Computed values

## a-InGaZnO$_{4}$, O atom (bonded to 1 Ga and 2 Zn; 3.46 Å from the defect) at an O vacancy (charge +2; the missing O was bonded to 1 Ga and 2 Zn; nearest metals Zn at 2.3 Å, Zn at 3.0 Å, Ga at 3.4 Å, Zn at 3.5 Å and Ga at 3.6 Å)
r2SCAN results
remark: such values missed their lab check; a learned potential made the glass; includes a lasting rearrangement of the glass
quadrupole coupling C_Q of ¹⁷O: 4.28 MHz
field-gradient asymmetry η: 0.51

## non-crystalline In–Ga–Zn oxide with [In]:[Ga]:[Zn] = 1:3:2, O atom (bonded to 1 Ga and 2 Zn; 2.74 Å from the defect) at interstitial H (charge -1; as H on metal; nearest metals Ga at 1.6 Å, Zn at 2.0 Å, Ga at 2.6 Å, Ga at 2.9 Å and Ga at 3.0 Å)
HSE06 on r²SCAN geometries results
remark: such values missed their lab check; a learned potential made the glass; usually not the lowest form at this charge
quadrupole coupling C_Q of ¹⁷O: 4.62 MHz

## amorphous In-Ga-Zn oxide (In:Ga:Zn = 2:1:1), O atom (bonded to 2 In and 1 Ga at 1.93 to 2.07 Å), defect-free, quenched sample 1
LAK on r²SCAN geometries results
remark: such values missed their lab check; a learned potential made the glass
quadrupole coupling C_Q of ¹⁷O: 4.55 MHz

## amorphous indium gallium oxide with an atomic In:Ga ratio of 1:5, O atom (bonded to 3 Ga; 2.54 Å from the defect) at an O vacancy (charge +2; the missing O was bonded to 4 Ga; nearest metals Ga at 2.2 Å, Ga at 2.2 Å, Ga at 2.5 Å, Ga at 2.7 Å and Ga at 3.5 Å)
r2SCAN results
remark: such values missed their lab check; a learned potential made the glass
quadrupole coupling C_Q of ¹⁷O: 5.81 MHz
field-gradient asymmetry η: 0.06

## non-crystalline In–Ga–Zn oxide with [In]:[Ga]:[Zn] = 3:1:1, O atom (bonded to 2 In and 2 Zn; 2.83 Å from the defect) at interstitial H (charge -1; as H on metal; nearest metals In at 1.8 Å, Ga at 1.9 Å, In at 2.8 Å, In at 3.0 Å and In at 3.2 Å)
LAK on r²SCAN geometries results
remark: such values missed their lab check; a learned potential made the glass; usually not the lowest form at this charge
quadrupole coupling C_Q of ¹⁷O: 3.00 MHz

## non-crystalline In–Ga–Zn oxide with [In]:[Ga]:[Zn] = 2:1:2, O atom (bonded to 3 In and 1 Zn at 1.96 to 2.33 Å), defect-free, quenched sample 1
r²SCAN with semicore states results
remark: such values missed their lab check; a learned potential made the glass
quadrupole coupling C_Q of ¹⁷O: -2.13 MHz

## a-Ga$_{2}$O$_{3}$, O atom (bonded to 3 Ga; 2.48 Å from the defect) at an O vacancy (charge +2; the missing O was bonded to 2 Ga; nearest metals Ga at 2.4 Å, Ga at 2.7 Å, Ga at 3.0 Å, Ga at 3.3 Å and Ga at 3.5 Å)
LAK on r²SCAN geometries results
remark: such values missed their lab check; a learned potential made the glass
quadrupole coupling C_Q of ¹⁷O: 4.43 MHz

## non-crystalline In–Ga–Zn oxide with [In]:[Ga]:[Zn] = 10:1:1, O atom (bonded to 2 In and 1 Ga; to 2 In, 1 Ga and 1 Zn without the defect; 3.08 Å from the defect) at an O vacancy (charge 0; the missing O was bonded to 3 In; nearest metals In at 2.0 Å, In at 2.1 Å, In at 2.3 Å, In at 2.9 Å and Zn at 3.2 Å)
HSE06 on r²SCAN geometries results
remark: such values missed their lab check; a learned potential made the glass; it may ionize in a larger cell
quadrupole coupling C_Q of ¹⁷O: 4.56 MHz

## amorphous In-Ga-Zn oxide (In:Ga:Zn = 4:1:1), O atom (bonded to 3 In and 1 Ga; to 2 In and 1 Ga without the defect; 3.10 Å from the defect) at an O vacancy holding one H (charge +1; as H on metal; the missing O was bonded to 4 In; nearest metals In at 2.0 Å, In at 2.1 Å, In at 2.2 Å, In at 2.8 Å and In at 3.7 Å)
LAK on r²SCAN geometries results
remark: such values missed their lab check; a learned potential made the glass
quadrupole coupling C_Q of ¹⁷O: 2.59 MHz

## non-crystalline In–Ga–Zn oxide with [In]:[Ga]:[Zn] = 1:3:6, O atom (bonded to 1 Ga and 2 Zn at 1.84 to 1.89 Å), defect-free, quenched sample 3
r2SCAN results
remark: such values missed their lab check; a learned potential made the glass
quadrupole coupling C_Q of ¹⁷O: 5.62 MHz
field-gradient asymmetry η: 0.20

## amorphous gallium zinc oxide with an atomic Ga:Zn ratio of 2:1, O atom (bonded to 1 Ga and 2 Zn; 3.00 Å from the defect) at an O vacancy holding two H (charge +2; as one H on metal and a hydroxyl; the missing O was bonded to 3 Ga; nearest metals Ga at 1.6 Å, Ga at 2.0 Å, Ga at 2.3 Å, Zn at 3.1 Å and Ga at 3.2 Å)
HSE06 on r²SCAN geometries results
remark: such values missed their lab check; a learned potential made the glass
quadrupole coupling C_Q of ¹⁷O: 5.81 MHz

## non-crystalline In–Ga–Zn oxide with [In]:[Ga]:[Zn] = 5:1:3, O atom (bonded to 3 In and 1 Zn at 2.12 to 2.20 Å), defect-free, quenched sample 1
LAK on r²SCAN geometries results
remark: such values missed their lab check; a learned potential made the glass
quadrupole coupling C_Q of ¹⁷O: 2.75 MHz

## non-crystalline In–Ga–Zn oxide with [In]:[Ga]:[Zn] = 3:1:2, O atom (bonded to 2 In and 1 Ga at 1.90 to 2.22 Å), defect-free, quenched sample 5
HSE06 on r²SCAN geometries results
remark: such values missed their lab check; a learned potential made the glass; the sign means little, as η is near 1
quadrupole coupling C_Q of ¹⁷O: -3.43 MHz

## non-crystalline In–Ga–Zn oxide with [In]:[Ga]:[Zn] = 2:2:1, O atom (bonded to 1 In, 1 Ga and 1 Zn at 1.88 to 2.08 Å), defect-free, quenched sample 1
r²SCAN with semicore states results
remark: such values missed their lab check; a learned potential made the glass
quadrupole coupling C_Q of ¹⁷O: 3.49 MHz

## amorphous gallium zinc oxide with an atomic Ga:Zn ratio of 1:2, O atom (bonded to 1 Ga and 2 Zn; 3.52 Å from the defect) at interstitial H (charge +1; as a hydroxyl; nearest metals Zn at 2.5 Å, Zn at 2.7 Å, Zn at 2.8 Å, Ga at 2.8 Å and Ga at 3.1 Å)
r2SCAN results
remark: such values missed their lab check; a learned potential made the glass; includes a lasting rearrangement of the glass
quadrupole coupling C_Q of ¹⁷O: 4.65 MHz
field-gradient asymmetry η: 0.62

## amorphous Ga-Zn oxide (Ga:Zn = 1:1), O atom (bonded to 2 Ga and 2 Zn; 3.61 Å from the defect) at an O vacancy (charge +2; the missing O was bonded to 2 Ga and 2 Zn; nearest metals Ga at 2.5 Å, Zn at 2.6 Å, Zn at 3.0 Å, Ga at 3.1 Å and Zn at 3.1 Å)
HSE06 on r²SCAN geometries results
remark: such values missed their lab check; a learned potential made the glass
quadrupole coupling C_Q of ¹⁷O: -3.40 MHz

## non-crystalline In–Ga–Zn oxide with [In]:[Ga]:[Zn] = 1:1:2, O atom (bonded to 3 In and 1 Zn at 2.07 to 2.24 Å), defect-free, quenched sample 5
HSE06 on r²SCAN geometries results
remark: such values missed their lab check; a learned potential made the glass
quadrupole coupling C_Q of ¹⁷O: -2.71 MHz

## amorphous In-Zn oxide (In:Zn = 5:1), O atom (bonded to 3 In and 1 Zn at 1.97 to 2.29 Å), defect-free, quenched sample 2
r2SCAN results
remark: such values missed their lab check; a learned potential made the glass
quadrupole coupling C_Q of ¹⁷O: 1.98 MHz
field-gradient asymmetry η: 0.52

## amorphous indium gallium oxide with an atomic In:Ga ratio of 1:1, O atom (bonded to 3 Ga; 3.24 Å from the defect) at interstitial H (charge +1; as a hydroxyl; nearest metals Ga at 2.4 Å, In at 2.6 Å, Ga at 2.9 Å, In at 3.0 Å and In at 3.2 Å)
HSE06 on r²SCAN geometries results
remark: such values missed their lab check; a learned potential made the glass
quadrupole coupling C_Q of ¹⁷O: 4.41 MHz

## non-crystalline In–Ga–Zn oxide with [In]:[Ga]:[Zn] = 2:3:1, O atom (bonded to 2 In and 1 Ga; 2.00 Å from the defect) at an O vacancy holding two H (charge +2; as one H on metal and a hydroxyl; the missing O was bonded to 2 In, 1 Ga and 1 Zn; nearest metals Ga at 1.8 Å, In at 2.2 Å, Zn at 2.5 Å, In at 2.5 Å and In at 3.6 Å)
r2SCAN results
remark: such values missed their lab check; a learned potential made the glass
quadrupole coupling C_Q of ¹⁷O: 5.08 MHz
field-gradient asymmetry η: 0.42

## amorphous indium zinc oxide with an atomic In:Zn ratio of 1:5, O atom (bonded to 1 In and 3 Zn at 1.92 to 2.25 Å) (the lower in coupling of 2 such), defect-free, quenched sample 1
HSE06 on r²SCAN geometries results
remark: such values missed their lab check; a learned potential made the glass
quadrupole coupling C_Q of ¹⁷O: -2.75 MHz

## amorphous indium zinc oxide with an atomic In:Zn ratio of 1:2, O atom (bonded to 1 In and 3 Zn; 2.93 Å from the defect) (the higher in coupling of 2 such) at an O vacancy holding one H (charge -1; as H on metal; the missing O was bonded to 1 In and 3 Zn; nearest metals In at 1.9 Å, Zn at 1.9 Å, Zn at 2.3 Å, Zn at 2.4 Å and Zn at 3.6 Å)
LAK on r²SCAN geometries results
remark: such values missed their lab check; a learned potential made the glass; it may ionize in a larger cell; metals trap two of the electrons, and in HSE06 such forms are almost never as stable as charge +1
quadrupole coupling C_Q of ¹⁷O: 2.24 MHz